formula & space group & case & observed & theory & remark & result \\
\hline
Ca$_{2}$TiSnO$_{6}$ & #146 & - & - & r2SCAN+rVV10 & - & energy of mixing from CaTiO3 and CaSnO3 in the R-3 structure 25.23 meV/atom \\
rock-salt lead telluride & - & (001) slab, film 12.9 angstroms in thickness & PbTe (cubic, Fm-3m): electron affinity 4.6 eV (298 K) & r2SCAN & - & electron affinity 3.4 eV \\
MgO (magnesium oxide) & #166 & phosphorus-for-oxygen substitution, -2.4% (111) epitaxial strain, dopant fraction 1/16 & - & SevenNet-l3i5 (machine-learned potential) & - & substitution energy 8.3 eV \\
WMoSi4 & Cmmm & (010) surface, 15.6 Å film & - & BLYP & - & density of states within about 0.2 eV of the Fermi level 0.275 states/eV per atom \\
YSc$_{2}$N$_{3}$ & #164 & neutral antisite yttrium on the scandium sublattice, 24-atom simulation cell, with respect to the elemental phases & - & PET-OMAD-S (machine-learned potential) & - & defect formation energy 0.7 eV \\
MoSeTe & P63mc & - & - & rev-vdW-DF2 & - & lattice constant a 3.419 Å; lattice constant c 13.51 Å \\
L10 AuCu & #123 & (110) slab, film 16.0 angstroms in thickness & - & PBE & doubtful: it includes the strain energy of another functional's geometry & surface energy 1.3 J/m² \\
Hf$_{4}$PdCd & #12 & - & - & PET-MAD-S 1.6 (machine-learned potential) & - & lowest optical phonon at the zone centre (negative if imaginary) 16.96 cm⁻¹ \\
4H-silver & - & (0001) slab, film 16.3 angstroms in thickness & - & PBEsol & doubtful: the k-mesh, or the interpolation on it, may be too coarse & density of states within about 0.2 eV of the Fermi level 0.292 states/eV per atom \\
LiTi$_{2}$O$_{4}$ & #44 & hydrogen-for-oxygen substitution (site 3 of 4), 1 of 20 replaced & - & PBEsol & - & density of states within about 0.4 eV of the Fermi level 0.259 states/eV per atom \\
Sr2ZrTiO6 & Fm-3m & - & - & PBE & - & calculated band gap 2.6 eV \\
InGa$_{3}$Se$_{4}$ & #11 & two-dimensional structure, 1 ML & - & r2SCAN+D4 & - & cleavage energy 0.2 J/m² \\
NbWS$_{2}$Se$_{2}$ & #187 & neutral antisite tungsten on the niobium sublattice, 24-site supercell & - & PBE & doubtful & density of states within about 0.4 eV of the Fermi level 0.319 states/eV per atom \\
PdCd$_{3}$ & #221 & neutral cadmium self-interstitial, Pd-rich environment, 32 atoms per supercell & - & PBE & doubtful: it includes the strain energy of another functional's geometry & defect formation energy 4.4 eV \\
HfZrO$_{4}$ (HZO) & #12 & - & - & rVV10 & - & calculated smallest direct gap 4.229 eV \\
BaS2 & C2/c & neutral Ba vacancy, 24-atom cell & - & PBEsol & doubtful: the moment doesn't fit the electron count, so bands are partly filled on this k-mesh & net spin moment of the cell 1.765 μB; largest spin moment on one atom 0.183 μB \\